| formula | space group | system | theory | remark | result |
|---|---|---|---|---|---|
| orthorhombic Cd$_{2}$GeSe$_{4}$ | #39 | - | DFT (PBEsol) | doubtful: it relaxed to a cell whose proportions differ from the given one's by over 8% | density of states within about 0.4 eV of the Fermi level 0.097 states/eV per atom; energy relative to the I-42m order 49.13 meV/atom |
| trigonal Ga$_{3}$AlN$_{4}$ | #156 | - | r2SCAN meta-GGA | - | electron effective mass 0.22 electron masses |
| rhombohedral RbCuF$_{6}$ | #166 | using the RbAgF$_{6}$ cell parameters | ωB97X | - | calculated band gap 7.6 eV |
| tetragonal TaCu | #123 | - | AM05 | - | reflectance at 589 nm 50.89 %; refractive index at 589 nm 2.662; extinction coefficient at 589 nm 2.876; refractive index at 193 nm 1.684; extinction coefficient at 193 nm 2.166 |